Computed values

1. cubic Sc2O3, Zr-for-Sc substitution neighboring a Zr-for-Sc substitution, -2 charge state, on the scandium site with 6 oxygen neighbors between 2.08 and 2.16 Å: r2SCAN meta-GGA (remark: such values missed their lab check, which had only other elements) Sc 2p binding energy shift relative to defect-free bulk in the initial-state approximation (single atom 4.4 Å from the defect centre) -0.60 eV, Sc 2p binding energy shift relative to defect-free bulk in the initial-state approximation (single atom 4.5 Å from the defect centre) -0.63 eV